First-principles data

## AlH2F adsorbed on Al/Ru-terminated RuAl(110)
detailed balance with unit sticking on RPBE//rev-vdW-DF2 results
remark: the same calculation in rev-vdW-DF2 missed its lab check on binding energies
log10 of the desorption rate constant in s⁻¹ at 200 °C: -18.1
log10 of the desorption rate constant in s⁻¹ at 300 °C: -12.1
log10 of the desorption rate constant in s⁻¹ at 400 °C: -8.0

## CH₂NH on aluminum-terminated D0₂₃-structured ZrAl₃(110)
detailed balance with unit sticking on RPBE//rev-vdW-DF2 results
remark: the same calculation in rev-vdW-DF2 missed its lab check on binding energies
log10 of the desorption rate constant in s⁻¹ at 200 °C: 6.9
log10 of the desorption rate constant in s⁻¹ at 300 °C: 8.8
log10 of the desorption rate constant in s⁻¹ at 400 °C: 10.1